DFT results

Compound	Space group	System	Method	Remark	Surface energy per unit area [J m-2]	observed
CrCo5	Amm2	(010) surface, 4.9 Å film	MACE-MPA-0 (machine-learned potential)	-	2.60	-
LaScPt2Ge2	P-3m1, trigonal	(11-20) surface, 8.7 Å film	DFT (r2SCAN)	-	1.52	-
Zr5Te4	I4/m, tetragonal	(101) surface, 10.8 Å film	DFT (PBEsol)	-	1.36	-
YMn2Ga4	I4/mmm, tetragonal	(101) surface, 4.0 Å film	DFT (PBEsol)	-	1.46	-
molybdenum disilicide	Pnma, orthorhombic	(001) surface, 8.4 Å film	DFT (PBEsol)	-	2.88	-
Hf2Sn	I4/mmm, tetragonal	(001) surface, 14.4 Å film	PET-OMAD-S (machine-learned potential)	-	2.44	-
SrMgGe	Pnma, orthorhombic	(100) surface, 7.8 Å film	hybrid DFT (HSE06)	doubtful: it includes the strain energy of another functional's geometry	0.99	-
cobalt	R-3m, rhombohedral	(0001) surface, 14.7 Å film	DFT (PBEsol)	-	2.58	Co (phase not stated): mean surface energy 1.95 J/m² (at melting point)
ecandrewsite (zinc metatitanate)	-	(10-11) surface, 16.7 Å film	DFT (r2SCAN)	-	1.27	-
CuBSe2	Pna21	(010) surface, 7.3 Å film	DFT (r2SCAN)	-	0.25	-
ruthenium monoboride	P63/mmc, hexagonal	(10-10) surface, 12.3 Å film	HSE12s	doubtful: it includes the strain energy of another functional's geometry	2.43	-
MnP-type RhSb	-	(001) surface, 9.5 Å film	HSEsol	doubtful: it includes the strain energy of another functional's geometry	1.28	-
Fe6PtPdNi2	P4mm, tetragonal	(110) surface, 5.6 Å film	HSEsol	doubtful: it includes the strain energy of another functional's geometry	2.23	-
NbRhCoGa	F-43m	(110) surface, 4.3 Å film	PET-OMat-S (machine-learned potential)	-	1.65	-
NbAu4	I4/mmm	(101) surface, 8.6 Å film	PET-OMAD-S (machine-learned potential)	-	1.55	-
Rb2PtTe2	Immm	(100) surface, 10.0 Å film	HISS+SOC	doubtful: it includes the strain energy of another functional's geometry	0.76	-